Computed values

Task: estimate the HSE06 result for Rh<sub>6</sub>Zn<sub>3</sub>Al<sub>2</sub>Ga (Cmmm, orthorhombic).
Answer: theoretical E<sub>g</sub> 0.0 eV

Q: What does HSE06 give for AlB2-type VB2 (P6/mmm) (on the lattice of MnB2)?
A: The theoretical E<sub>g</sub> is 0.0 eV.
Experimentally, unstrained VB2 (P6/mmm) has a band gap of 0 eV (a metal, no gap).

Q: What does HSE06 give for Mn<sub>2</sub>B<sub>3</sub> (P6<sub>3</sub>/mmc, hexagonal)?
A: The theoretical E<sub>g</sub> is 0.0 eV.

Q: What does HSE06 give for β-CsPbBr<sub>3</sub>?
A: The theoretical E<sub>g</sub> is 2.5 eV.

Q: What does HSE06 give for Cd<sub>8</sub>GaSi (P1, triclinic) (on the lattice of In8GaSi)?
A: The theoretical E<sub>g</sub> is 0.0 eV.

Q: What does PBEsol give for Nb<sub>3</sub>SnGe<sub>5</sub> (C2, monoclinic) (on the lattice of V3SnGe5)?
A: The theoretical E<sub>g</sub> is 0.0 eV.

Q: What does r²SCAN give for Li<sub>2</sub>SOH<sub>2</sub> (Pmn2<sub>1</sub>, orthorhombic)?
A: The theoretical E<sub>g</sub> is 3.8 eV.

Q: What does GAM give for MgCd<sub>4</sub>Zn<sub>3</sub>S<sub>8</sub> (P3m1, trigonal) (-0.8% uniaxial strain along [0001])?
A: The theoretical E<sub>g</sub> is 1.8 eV.

Task: estimate the PBEsol result for Sc2RuIr (Fm-3m).
Answer: theoretical E<sub>g</sub> 0.0 eV

Task: estimate the r²SCAN result for Mg<sub>3</sub>Y<sub>2</sub>O<sub>6</sub> (R3m, rhombohedral).
Answer: theoretical E<sub>g</sub> 2.7 eV

Q: What does r2SCANh give for Cs2Ag2HfS4 (C222) (on the lattice of Cs2Na2HfS4)?
A: The theoretical E<sub>g</sub> is 2.7 eV.

Q: What does OFR2 give for ZrAg<sub>3</sub>S<sub>4</sub> (P-43m, cubic)?
A: The theoretical E<sub>g</sub> is 0.0 eV.